Simulation summary

Q: What does HSE06 on r2SCAN+rVV10 geometries give for a free-standing (001) film of 6 cation layers cut from non-polar orthorhombic (Pbcn) HfO2 (indexed on a 4.9 × 5.7 × 5.2 Å cell, bare) (remark: this method missed its lab check; the k-mesh can miss a band edge)?
A: The ionisation energy (from the bulk band edge, mean of both faces) is 8.41 eV.

Task: estimate the one-shot HSE06 on r2SCAN+rVV10 orbitals and geometries result for a free-standing (-111) film of 5 cation layers cut from monoclinic (P21/c) Hf0.5Zr0.5O2 (Hf and Zr in alternate planes, with 2 H2O taken up on each face per 44 Å² cell) (remark: this method missed its lab check; sensitive to the arrangement of H; the k-mesh can miss a band edge).
Answer: ionisation energy (from the bulk band edge, face with the higher vacuum level) 7.33 eV and ionisation energy (from the bulk band edge, face with the lower vacuum level) 7.28 eV

Q: What does one-shot HSE06 on r2SCAN+rVV10 orbitals and geometries give for a free-standing (112) film of 8 cation layers cut from tetragonal (P42/nmc) ZrO2 (indexed on a 3.6 × 3.6 × 5.2 Å cell, with 3 HF taken up on each face per 37 Å² cell) (remark: this method missed its lab check; it may have no barrier to the lower form; sensitive to the arrangement of H; only metastable; the k-mesh can miss a band edge)?
A: The ionisation energy (from the bulk band edge, mean of both faces) is 8.71 eV.